DFT results

formula & space group & case & theory & remark & result \\
\hline
LaEuPo2 & P4/mmm & - & TM & - & total magnetic moment per atom 1.76 μB/atom \\
TiZr2Zn3 & P4/mmm & - & PET-OMat-S (machine-learned potential) & without LO-TO splitting & highest-frequency Γ mode without LO–TO splitting 224 cm⁻¹ \\
chalcopyrite BeGeN2 & - & +1.6% biaxial strain in the (100) plane & DFT-PBEsol & without LO-TO splitting & highest-frequency Γ mode without LO–TO splitting 762 cm⁻¹ \\
Sc3Pd2Zn3 & P-62m & - & DFT-HSE06 & - & DOS near EF (about ±0.2 eV) 0.545 states/eV per atom \\
HP3-SiS2 & - & +0.8% biaxial strain in the (001) plane & DFT-r2SCAN & - & frequency of the lowest Γ-point optical mode (negative values denote imaginary frequencies) 123.6 cm⁻¹; average κL at 300 K 14.95 W m⁻¹ K⁻¹; phonon thermal conductivity κph in the plane normal to c at 300 K 13.70 W m⁻¹ K⁻¹; c-axis phonon thermal conductivity κph at T = 300 K 17.46 W m⁻¹ K⁻¹; mean κ_lat of the monoisotopic crystal at T = 300 K 15.23 W m⁻¹ K⁻¹ \\
ZnVGe & P4/nmm & - & DFT-HSE06 & - & computed E_gap 0.00 eV \\
GaAl2P3 & I-4m2 & +1.2% uniaxial strain along [001] & GFN1-xTB (tight binding) & - & E_strain 0.661 meV per atom; uniaxial stress σ (positive in tension) 0.818 GPa \\
MgHgZnSe3 & P3m1 & - & PET-MAD-S 1.6 (machine-learned potential) & without LO-TO splitting & highest-frequency Γ mode without LO–TO splitting 303 cm⁻¹ \\